RPBE//rev-vdW-DF2 run on cyclo[C(CH)CCCHCH(O)]_ads → cyclo[C(CH)CCCCH(O)]_ads + H_ads at the iridium (100) surface (remark: not checked against measurements) finished: energy of reaction with all species adsorbed separately = 0.48 eV
r2SCAN+rVV10//rev-vdW-DF2 run on cyclo[C(CHO)CHCHCHCH]_ads → cyclo[C(CO)CHCHCHCH]_ads + H_ads at the rhodium (100) surface (remark: not checked against measurements) finished: energy of reaction with all species adsorbed separately = 0.08 eV